Simulation summary

r2SCAN with spin–orbit coupling run on Ge7Si9 [P1] finished: spin-orbit split-off energy = 0.16 eV, VB spin splitting = 0.00 meV, SOC-induced conduction-band spin splitting = 0.00 meV